DFT results

We ran r2SCAN+rVV10 on Ni3In2Se2 shandite and found that its Q_LSP (−ε′/ε″) at 633 nm is 0.00. We ran r2SCAN+rVV10 on corundum-type Ti2O3 in R-3c and found that its Q_LSP (−ε′/ε″) at 633 nm is 0.51, its reflectance at 633 nm is 57 % and its reflectance contrast between polarisations at 633 nm is 1 points. When CaCr2B6 in Immm, orthorhombic is calculated with r2SCAN, the Q_LSP (−ε′/ε″) at 633 nm is 0.03, the reflectance at 633 nm is 50 % and the ratio of the second-largest to the largest principal plasma energy is 0.86. We ran r2SCAN+rVV10 on Sb8Te3 in R-3m, rhombohedral and found that its Q_LSP (−ε′/ε″) at 633 nm is 0.24 and its reflectance at 633 nm is 72 %. When CaPtP in Pmc21 is calculated with r2SCAN+rVV10, the Q_LSP (−ε′/ε″) at 633 nm is 0.00 and the reflectance at 633 nm is 46 %. When YAsSe in Pnma is calculated with r2SCAN, the Q_LSP (−ε′/ε″) at 633 nm is 0.00, the reflectance at 633 nm is 47 %, the T_vis (daylight, 10 nm thick film) is 34 %, the reflectance contrast between polarisations at 633 nm is 25 points, the average interband ε_2 from 800 to 2500 nm is 16.5 and the average C_abs/V of a small sphere in water (λ = 700–1350 nm) is 3.3 μm² per μm³. We ran r2SCAN on LiCu3S8 in P-4, tetragonal and found that its Q_LSP (−ε′/ε″) at 633 nm is 0.06, its reflectance at 633 nm is 33 %, its T_vis (daylight, 10 nm thick film) is 76 %, its reflectance contrast between polarisations at 633 nm is 32 points, its average interband ε_2 from 800 to 2500 nm is 15.9 and its average C_abs/V of a small sphere in water (λ = 700–1350 nm) is 8.3 μm² per μm³. We ran r2SCAN+D4 on Ti2Ta2S5 in R3m, rhombohedral and found that its Q_LSP (−ε′/ε″) at 633 nm is 0.00, its reflectance at 633 nm is 40 %, its solar absorptance of a flat surface is 53 % and its T_vis (daylight, 10 nm thick film) is 53 %.